Computed values

[ωB97M-V/C-PCM//B3LYP-D4] aqueous cleavage of the In-O bond of In(OH)2(H2O)-OZn(OH)(H2O)2 (a cluster model of an oxide of In, Ga, Zn or Sn, such as IGZO or ITO) by F⁻, microsolvated by 3 extra waters, 1 mol/L etchant, metal binds the entering ligand first (remark: this method missed its lab check; the metal has fewer neighbors than in many solids, so may react far more easily than its film; the metal may hold too few waters; ωB97M-V's barriers on metals are below measured ones; forms with a further bridge, which can be much lower, were left out): maximum Gibbs energy rise from the reactants or any minimum to a later transition state at 25 °C = 37.5 kJ mol⁻¹, decadic logarithm of the Eyring–Polanyi rate per bond in s⁻¹ at 25 °C with etchant at 1 mol dm⁻³ = 6.2
[r²SCAN-D4/SMD//B3LYP-D4] Si–N bond-breaking reaction between H₂PO₄⁻ and a cluster mimicking silicon nitride (Si(OH)₃-NH₂) under aqueous conditions, plus 3 explicit H2O, etchant conc. 1 M, proceeding associatively (remark: this method missed its lab check; ωB97M-V's Si-N barriers are far below those from measured etch rates): maximum Gibbs energy rise from the reactants or any minimum to a later transition state at 25 °C = 27.9 kJ mol⁻¹, decadic logarithm of the Eyring–Polanyi rate per bond in s⁻¹ at 25 °C with etchant at 1 mol dm⁻³ = 7.9
[LC-ωPBE-D3(BJ)/SMD//B3LYP-D4] oxidation by CH3COOOH in aqueous solution of the Ge–Si bond in SiGe under native oxide (modeled as a Ge(OSiH₃)₂(SiH₃)-SiH₃ cluster), 3 extra explicit H2O, [etchant] = 1 M, one-step oxidation, not the lowest path found (remark: this method missed its lab check; ωB97M-V's barriers for Ge and SiGe are far above those from measured etch rates): maximum Gibbs energy rise from the reactants or any minimum to a later transition state at 25 °C = 110.4 kJ mol⁻¹
[r²SCAN-D4/SMD//B3LYP-D4] cleavage of the Ge–O bond by NH₃ in water for the Ge(OH)₃-OSiH₃ cluster model of oxidized SiGe, 1 M etchant, 3 more waters treated explicitly, associative channel, distinct from the lowest-lying path found (remark: this method missed its lab check): maximum Gibbs energy rise from the reactants or any minimum to a later transition state at 25 °C = 67.2 kJ mol⁻¹
[ωB97M-V/SMD//B3LYP-D4] rupture of the Ge–O linkage of Ge(OH)₃-OH by the F⁻ anion with water as solvent, plus 3 explicit H2O, etchant conc. 1 M, proceeding associatively (remark: this method missed its lab check): maximum Gibbs energy rise from the reactants or any minimum to a later transition state at 25 °C = 69.5 kJ mol⁻¹, decadic logarithm of the Eyring–Polanyi rate per bond in s⁻¹ at 25 °C with etchant at 1 mol dm⁻³ = 0.6, log_10 of the per-bond second-order Eyring rate constant (M⁻¹ s⁻¹) at 25 °C in the dilute limit = 0.6
[LC-ωPBE-D3(BJ)/SMD//B3LYP-D4] H₃PO₄-mediated Y–O bond scission in the Y₂O₃ model cluster Y(OH)₂(H₂O)-OY(OH)₂(H₂O) in water, microsolvated by 3 extra waters, 1 mol/L etchant, metal binds the entering ligand first (remark: this method missed its lab check; the metal has fewer neighbors than in many solids, so may react far more easily than its film; the metal may hold too few waters; ωB97M-V's barriers on metals are below measured ones; forms with a further bridge, which can be much lower, were left out): maximum Gibbs energy rise from the reactants or any minimum to a later transition state at 25 °C = 47.6 kJ mol⁻¹, decadic logarithm of the Eyring–Polanyi rate per bond in s⁻¹ at 25 °C with etchant at 1 mol dm⁻³ = 4.5
[DLPNO-CCSD(T)/CBS//B3LYP-D4 plus ωB97M-V/SMD solvation] Ge-H bond scission by HF in GeH₂(GeH₃)-H (a Ge model cluster) in water, 3 more waters included explicitly, 1 mol dm⁻³ etchant, proceeds directly with no adduct (remark: this method missed its lab check; ωB97M-V's barriers for Ge and SiGe are far above those from measured etch rates): maximum Gibbs energy rise from the reactants or any minimum to a later transition state at 25 °C = 167.3 kJ mol⁻¹, decadic logarithm of the Eyring–Polanyi rate per bond in s⁻¹ at 25 °C with etchant at 1 mol dm⁻³ = -16.5
[r²SCAN-D4/SMD//B3LYP-D4] the aqueous cleavage of the Si-O bond of Si(OH)F2-OSiH3 (a cluster model of SiO2) by HF2⁻, 6 further explicit waters, etchant at 1 mol/L, associative path (remark: this method missed its lab check): Gibbs free energy of activation ΔG‡ at 25 °C for the greatest climb from the reactants or any previously reached minimum (whether or not on the path) = 28.2 kJ mol⁻¹, decadic logarithm of the Eyring–Polanyi rate per bond in s⁻¹ at 25 °C with etchant at 1 mol dm⁻³ = 7.9
[ωB97M-V/SMD//B3LYP-D4] aqueous oxidation of the Si-H bond of Si(AsH2)(SiH3)(OH)-H (a cluster model of silicon with arsenic) by peracetic acid, one-step oxidation, [etchant] = 1 M, 3 extra explicit H2O (remark: this method missed its lab check): maximum Gibbs energy rise from the reactants or any minimum to a later transition state at 25 °C = 116.1 kJ mol⁻¹, decadic logarithm of the Eyring–Polanyi rate per bond in s⁻¹ at 25 °C with etchant at 1 mol dm⁻³ = -7.5, log_10 of the per-bond second-order Eyring rate constant (M⁻¹ s⁻¹) at 25 °C in the dilute limit = -7.5
[r²SCAN-D4/SMD//B3LYP-D4] the aqueous oxidation of the Ge-Si bond of GeH(GeH3)(SiH3)-SiH3 (a cluster model of SiGe) by H2O2, 3 further explicit waters, etchant at 1 mol/L, an alternative to the lowest path found, one-step oxidation (remark: this method missed its lab check; ωB97M-V's barriers for Ge and SiGe are far above those from measured etch rates): maximum Gibbs energy rise from the reactants or any minimum to a later transition state at 25 °C = 84.1 kJ mol⁻¹
[ωB97M-V/C-PCM//B3LYP-D4] cleavage of the Si–H bond in the SiGe cluster model Si(GeH₃)₂(SiH₃)–H by HF in aqueous solution, plus 3 explicit H2O, etchant conc. 1 M, proceeding associatively (remark: this method missed its lab check): maximum Gibbs energy rise from the reactants or any minimum to a later transition state at 25 °C = 101.6 kJ mol⁻¹, decadic logarithm of the Eyring–Polanyi rate per bond in s⁻¹ at 25 °C with etchant at 1 mol dm⁻³ = -5.0
[LC-ωPBE-D3(BJ)/SMD//B3LYP-D4] the aqueous cleavage of the Sb-O bond of Sb(OH)2-OSb(OH)2 (a cluster model of the native oxide of a III-V compound of Sb) by HF, 3 further explicit waters, etchant at 1 mol/L, an alternative to the lowest path found, associative path (remark: this method missed its lab check; rough, as a constrained structure stands in for a saddle): maximum Gibbs energy rise from the reactants or any minimum to a later transition state at 25 °C = 49.6 kJ mol⁻¹
[r²SCAN-D4/SMD//B3LYP-D4] the aqueous cleavage of the Ge-Ge bond of Ge(GeH3)(OH)2-GeH3 (a cluster model of germanium) by NH2O⁻, 3 further explicit waters, etchant at 1 mol/L, associative path (remark: this method missed its lab check; ωB97M-V's barriers for Ge and SiGe are far above those from measured etch rates): maximum Gibbs energy rise from the reactants or any minimum to a later transition state at 25 °C = 66.3 kJ mol⁻¹, decadic logarithm of the Eyring–Polanyi rate per bond in s⁻¹ at 25 °C with etchant at 1 mol dm⁻³ = 1.2
[PBE0-D3(BJ)/SMD//B3LYP-D4] Si–O bond cleavage in Si(OSiH₃)F₂-OSiH₃ (SiO₂ cluster model) by HF with acetic acid in aqueous solution, with 3 extra waters treated explicitly, 1 mol L⁻¹ preassembled etchant, via an associative path other than the lowest path identified (remark: this method missed its lab check): maximum Gibbs energy rise from the reactants or any minimum to a later transition state at 25 °C = 51.6 kJ mol⁻¹
[LC-ωPBE-D3(BJ)/SMD//B3LYP-D4] HF-mediated Si–N bond breaking with H₃O⁺ participation in the SiF₃-N(SiH₃)₂ cluster model of SiN_x in aqueous media, with 3 extra waters treated explicitly, 1 mol L⁻¹ preassembled etchant, via an associative path other than the lowest path identified (remark: this method missed its lab check; ωB97M-V's Si-N barriers are far below those from measured etch rates): maximum Gibbs energy rise from the reactants or any minimum to a later transition state at 25 °C = 50.5 kJ mol⁻¹
[ωB97M-V/C-PCM//B3LYP-D4] HF-mediated Ge–Sn bond scission in the GeSn model cluster GeF₃-SnH₃ in water, 1 M etchant, 3 more waters treated explicitly, associative channel, distinct from the lowest-lying path found (remark: this method missed its lab check; rough, as a constrained structure stands in for a saddle): maximum Gibbs energy rise from the reactants or any minimum to a later transition state at 25 °C = 195.8 kJ mol⁻¹
[r²SCAN-D4/SMD//B3LYP-D4] reaction of Zr(OH)₃–OZr(OH)₃ (model compound for ZrO₂) with HF and the H₃O⁺ ion that cleaves the Zr–O linkage in water, 3 extra explicit H2O, [preassociated etchant] = 1 M, via initial coordination of the entering group to the metal (remark: this method missed its lab check; the metal has fewer neighbors than in many solids, so may react far more easily than its film; the metal may hold too few waters; ωB97M-V's barriers on metals are below measured ones; forms with a further bridge, which can be much lower, were left out): maximum Gibbs energy rise from the reactants or any minimum to a later transition state at 25 °C = 44.7 kJ mol⁻¹, lg(k/s⁻¹) per bond from Eyring theory at 25 °C and c(preassociated etchant) = 1 mol/L = 5.0
[ωB97M-V/C-PCM//B3LYP-D4] reaction in which HO₂⁻ in water oxidizes the silicon–silicon bond of the Si model cluster SiHF₂-SiH₃, 3 additional explicit water molecules, 1 M etchant, stepwise oxidation (remark: this method missed its lab check; another path, with a much lower barrier, may be taken instead): maximum Gibbs energy rise from the reactants or any minimum to a later transition state at 25 °C = 39.9 kJ mol⁻¹, decadic logarithm of the Eyring–Polanyi rate per bond in s⁻¹ at 25 °C with etchant at 1 mol dm⁻³ = 5.8
[LC-ωPBE-D3(BJ)/SMD//B3LYP-D4] aqueous cleavage of the Si-N bond of Si(NHSiH3)3-NH2 (a cluster model of silicon nitride) by NH2OH (by its O), plus 3 explicit H2O, etchant conc. 1 M, proceeding associatively (remark: this method missed its lab check; ωB97M-V's Si-N barriers are far below those from measured etch rates): maximum Gibbs energy rise from the reactants or any minimum to a later transition state at 25 °C = 69.1 kJ mol⁻¹, decadic logarithm of the Eyring–Polanyi rate per bond in s⁻¹ at 25 °C with etchant at 1 mol dm⁻³ = 0.7
[ωB97M-V/C-PCM//B3LYP-D4] aqueous cleavage of the B-O bond of B(OH)2-OPO(OH)2 (a cluster model of borophosphosilicate glass) by water (helped by H3PO4), plus 3 explicit H2O, etchant conc. 1 M, proceeding associatively (remark: this method missed its lab check): maximum Gibbs energy rise from the reactants or any minimum to a later transition state at 25 °C = 42.2 kJ mol⁻¹, decadic logarithm of the Eyring–Polanyi rate per bond in s⁻¹ at 25 °C with etchant at 1 mol dm⁻³ = 5.4
[r²SCAN-D4/SMD//B3LYP-D4] the aqueous cleavage of the Si-N bond of Si(NH2)3-N(SiH3)2 (a cluster model of silicon nitride) by two HF, 3 further explicit waters, etchant at 1 mol/L, its parts already together, an alternative to the lowest path found, associative path (remark: this method missed its lab check; ωB97M-V's Si-N barriers are far below those from measured etch rates): maximum Gibbs energy rise from the reactants or any minimum to a later transition state at 25 °C = 90.5 kJ mol⁻¹
[PBE0-D3(BJ)/SMD//B3LYP-D4] the aqueous cleavage of the Ge-H bond of Ge(GeH3)2(OH)-H (a cluster model of germanium) by water, 3 further explicit waters, in pure water, an alternative to the lowest path found, associative path (remark: this method missed its lab check; ωB97M-V's barriers for Ge and SiGe are far above those from measured etch rates): maximum Gibbs energy rise from the reactants or any minimum to a later transition state at 25 °C = 152.7 kJ mol⁻¹
[ωB97M-V/C-PCM//B3LYP-D4] aqueous oxidation of the Si-Si bond of Si(BH3⁻)(SiH3)(OH)-SiH3 (a cluster model of silicon with boron) by peracetic acid, one-step oxidation, [etchant] = 1 M, 3 extra explicit H2O (remark: this method missed its lab check): maximum Gibbs energy rise from the reactants or any minimum to a later transition state at 25 °C = 108.3 kJ mol⁻¹, decadic logarithm of the Eyring–Polanyi rate per bond in s⁻¹ at 25 °C with etchant at 1 mol dm⁻³ = -6.2
[PBE0-D3(BJ)/SMD//B3LYP-D4] aqueous cleavage of the Ge-Ge bond of Ge(GeH3)(OH)2-GeH3 (a cluster model of germanium) by F⁻ with NH4⁺, direct mechanism without adduct formation, not the lowest-energy route found, 3 extra explicit waters, 1 mol L⁻¹ pre-associated etchant (remark: this method missed its lab check; ωB97M-V's barriers for Ge and SiGe are far above those from measured etch rates): maximum Gibbs energy rise from the reactants or any minimum to a later transition state at 25 °C = 115.9 kJ mol⁻¹
[ωB97M-V/C-PCM//B3LYP-D4] Sn-O bond-breaking step in wet etching of a tin-oxo resist by aqueous H₂SO₄ (cluster model Sn(CH₃)(OH)₂-OSn(OH)₂CH₃), 3 extra explicit H2O, [preassociated etchant] = 1 M, via initial coordination of the entering group to the metal (remark: this method missed its lab check; the metal has fewer neighbors than in many solids, so may react far more easily than its film; the metal may hold too few waters; ωB97M-V's barriers on metals are below measured ones; forms with a further bridge, which can be much lower, were left out): maximum Gibbs energy rise from the reactants or any minimum to a later transition state at 25 °C = 37.5 kJ mol⁻¹, lg(k/s⁻¹) per bond from Eyring theory at 25 °C and c(preassociated etchant) = 1 mol/L = 6.2
[ωB97M-V/SMD//B3LYP-D4] aqueous cleavage of the Si-O bond of Si(OSi(OH)3)F2-OSi(OH)3 (a cluster model of SiO2) by water, 3 additional explicit water molecules, pure water, associative pathway, not the lowest one found (remark: this method missed its lab check): maximum Gibbs energy rise from the reactants or any minimum to a later transition state at 25 °C = 39.2 kJ mol⁻¹
[r²SCAN-D4/SMD//B3LYP-D4] aqueous cleavage of the Si-Ge bond of Si(OSiH3)(GeH3)2-GeH3 (a cluster model of SiGe under its native oxide) by water, +3 explicit H2O, pure H2O, direct, no adduct (remark: this method missed its lab check; ωB97M-V's barriers for Ge and SiGe are far above those from measured etch rates): maximum Gibbs energy rise from the reactants or any minimum to a later transition state at 25 °C = 78.8 kJ mol⁻¹, base-10 logarithm of the per-bond Eyring rate (s⁻¹) in neat water at 25 °C = -1.0
[r²SCAN-D4/SMD//B3LYP-D4] the aqueous cleavage of the Ge-N bond of Ge(OH)3-NHGe(OH)3 (a cluster model of the oxidised surface of a nitride of Ge) by water, 3 further explicit waters, in pure water, an alternative to the lowest path found, associative path (remark: this method missed its lab check): maximum Gibbs energy rise from the reactants or any minimum to a later transition state at 25 °C = 36.5 kJ mol⁻¹
[ωB97M-V/SMD//B3LYP-D4] Si–Si bond cleavage in the SiGeSn cluster model Si(SiH₃)(SnH₃)(OH)-SiH₃ by F⁻ in aqueous solution, plus 3 explicit H2O, etchant conc. 1 M, proceeding associatively (remark: this method missed its lab check): maximum Gibbs energy rise from the reactants or any minimum to a later transition state at 25 °C = 68.1 kJ mol⁻¹, decadic logarithm of the Eyring–Polanyi rate per bond in s⁻¹ at 25 °C with etchant at 1 mol dm⁻³ = 0.9, log_10 of the per-bond second-order Eyring rate constant (M⁻¹ s⁻¹) at 25 °C in the dilute limit = 0.9
[PBE0-D3(BJ)/SMD//B3LYP-D4] aqueous Si–O hydrolysis (cluster: Si(OSiH₃)₂(OH)-OSiH₃, model for: SiO₂, reagent: H2O, assisting species: HF), 1 M etchant, 3 more waters treated explicitly, associative channel, distinct from the lowest-lying path found (remark: this method missed its lab check): maximum Gibbs energy rise from the reactants or any minimum to a later transition state at 25 °C = 86.6 kJ mol⁻¹
[r²SCAN-D4/SMD//B3LYP-D4] the aqueous cleavage of the Si-Si bond of SiH3-SiH3 (a cluster model of silicon) by HF with H3O⁺, 3 further explicit waters, etchant at 1 mol/L, its parts already together, direct path with no adduct (remark: this method missed its lab check): maximum Gibbs energy rise from the reactants or any minimum to a later transition state at 25 °C = 133.5 kJ mol⁻¹, lg(k/s⁻¹) per bond from Eyring theory at 25 °C and c(preassociated etchant) = 1 mol/L = -10.6
[r²SCAN-D4/SMD//B3LYP-D4] the aqueous cleavage of the Si-O bond of Si(CH3)3-OH (a cluster model of a low-k organosilicate) by HF, 3 further explicit waters, etchant at 1 mol/L, direct path with no adduct (remark: this method missed its lab check): maximum Gibbs energy rise from the reactants or any minimum to a later transition state at 25 °C = 97.8 kJ mol⁻¹, decadic logarithm of the Eyring–Polanyi rate per bond in s⁻¹ at 25 °C with etchant at 1 mol dm⁻³ = -4.3